{"formula": "MgAl2O4 in non-crystalline form", "case": "one Ne atom, at one cell's bottleneck, in a ring of 5 Al, 1 Mg and 6 O atoms, centred 1.8 Å from the nearest atom of the undisturbed glass, closest contact Ne to Mg 2.08 Å, at the transition state", "xc": "r2SCAN+rVV10", "remark": "a learned potential made the glass", "neon partial charge from Bader analysis [e]": -0.07, "largest atomic displacement u_max (glass atoms only) [Å]": 0.32, "strain energy of the glass network [eV]": 0.57}